[MACE-MPA-0+D3(BJ) (machine-learned potential)] cubic PbTiO3 (Pm-3m), started as Pm-3m: relative energy vs. the P4mm polymorph = 17.70 meV per atom
[MACE-MPA-0 (machine-learned potential)] Ag2TaNbO6 (R3): elastic stiffness constant C44 = 29.53 GPa, Voigt-Reuss-Hill Poisson ratio ν_VRH = 0.357, polycrystalline longitudinal sound velocity = 4.783 km s⁻¹, polycrystalline transverse sound velocity = 2.256 km s⁻¹, Debye temperature from elastic constants = 324.1 K
[DFT (PBEsol)] ordered ZnS₀.₁Se₀.₈Te₀.₁ (No. 8), (001)-plane biaxial strain: -3%: calculated band gap = 0.82 eV
[DFT (PBE)] CsCuH₄SO₅ (No. 8): E_f = -1.11 eV atom⁻¹
[DFT (PBE)] alpha-MgSO₄, shear strain of +5.4% between the [010] and [100] directions: calculated band gap = 5.50 eV
[DFT (PBEsol)] Co-Pd compound Co₂Pd (No. 187): D(E) averaged from about 0.2 eV below to about 0.2 eV above E_F = 0.985 states/eV per atom, spin polarization near the Fermi level = -69.93 %, maximum local spin moment = 1.891 μB
[DFT (PBEsol)] Co-Ag-Cu compound CoAg₂Cu (No. 10), in the CoNi₂Cu lattice: net magnetic moment μ = 0.28 μ_B/atom
[DFT (PBE)] La-Au-Ag-Pb compound La₂Au₄AgPb (No. 166), (101̄0)-plane biaxial strain: -2%: relative change in the (101̄0) interplanar spacing = 3.650 %
[MACE-MPA-0 (machine-learned potential)] Ta₇WC₆Si₂ (No. 8): Voigt–Reuss–Hill shear modulus = 101.2 GPa, polycrystalline Young's modulus (Hill) = 269.5 GPa, Voigt-Reuss-Hill Poisson ratio ν_VRH = 0.332, polycrystalline longitudinal sound velocity = 5.561 km s⁻¹, polycrystalline transverse sound velocity = 2.789 km s⁻¹, Debye temperature from elastic constants = 400.2 K
[DFT (PBEsol)] rock-salt VH (Fm-3m): atomic volume = 7.4 Å3/atom
[PW91] MgIn2TiO6 (P4/mmm) (remark: doubtful: it includes the strain energy of another functional's geometry): E_f = -1.74 eV atom⁻¹
[r2SCAN meta-GGA] HfTiN (Cmmm), -1.5% uniaxial strain along [100], other dimensions held: D(E) averaged from about 0.2 eV below to about 0.2 eV above E_F = 0.423 states/eV per atom, total energy per atom referenced to zero strain = 3.869 meV per atom, stress along the uniaxial loading direction (positive for tension) = -5.976 GPa